According to r2SCAN+rVV10, Pt3Ag2Au4 (C2/m) has a bulk elastic modulus of 191 GPa.

At the r2SCAN meta-GGA level, Ca4SnO2 (Pnma) shows an enthalpy of formation of -1.9 eV atom⁻¹.

According to r2SCAN meta-GGA, Au2Al3Pb (R-3m) has an enthalpy of formation of -0.3 eV atom⁻¹.

At the r2SCAN+rVV10 level, BaPt (P6_3/mmc) shows a volumetric mass density of 9.24 g/cm^3, a signed distance to the hull of all other phases (positive above) of -31 meV/atom, an E_coh of 5.03 eV atom⁻¹ and a DOS(E_F) of 0.24 per eV per atom.

According to r2SCAN meta-GGA, Ni2Pb3Bi4 (Pmn21) has a modulus of rigidity (G) of 8 GPa and a Young's modulus of elasticity of 22 GPa.

At the r2SCAN meta-GGA level, Hf2ON2 (P1) shows an enthalpy of formation of -2.5 eV atom⁻¹.

At the r2SCAN meta-GGA level, U3GeSi4 (Amm2) shows a magnetic moment of 0.0 μ_B/atom.

At the SCAN level, Y3N2H3 (R-3m) shows a magnetic moment of 0.0 μ_B/atom.